Computed values

* N at a regular As–As bond near the interface of Al2O3 on In0.5Ga0.5As(001) with an As-terminated surface, 1.2 Å deep in In0.5Ga0.5As, interface 1, top As-terminated In0.5Ga0.5As(001)/Al2O3 interface: r²SCAN (remark: one site in one model; one charge is only metastable; includes a wider rearrangement of the stack; the same calculation in HSE06 missed its lab check) transition level above valence band of In0.5Ga0.5As (0/-1) -0.02 eV
* As vacancy near the pseudomorphic In0.5Ga0.5As/InP(001) interface, d_int = 9.6 Å in In0.5Ga0.5As (interface #2), 1NN shell: 2 Ga, 2 In: HISS (remark: one site in one model; a metastable level in HSE06; the same calculation in HSE06 missed its lab check) transition level above valence band of In0.5Ga0.5As (+3/+2) 0.20 eV
* As vacancy near the pseudomorphic In0.5Al0.5As/In0.5Ga0.5As(001) interface, d_int = 8.1 Å in In0.5Al0.5As (interface #2), 1NN shell: 2 Al, 2 In: r²SCAN (remark: one site in one model; one charge is only metastable; the defect moves or rebonds away from this site; not converged with the cell's size; the same calculation in HSE06 missed its lab check) transition level above valence band of In0.5Ga0.5As (-1/-3) 0.95 eV